Computed values

Cu<sub>3</sub>Si<sub>4</sub>Ta<sub>5</sub> (Cm) | PBE | theoretical density 11.01 g/cc | formation energy ΔE<sub>cp</sub> relative to the most competing phases 79 meV atom⁻¹ | cohesive energy E<sub>c</sub> 6.18 eV atom⁻¹ | total density of states (TDOS) at E<sub>F</sub> 0.35 per eV per atom
O<sub>4</sub>PtRh (P2/m) | r2SCAN | theoretical density 9.48 g/cc | formation energy ΔE<sub>cp</sub> relative to the most competing phases 11 meV atom⁻¹ | cohesive energy E<sub>c</sub> 4.53 eV atom⁻¹ | total density of states (TDOS) at E<sub>F</sub> 0.37 per eV per atom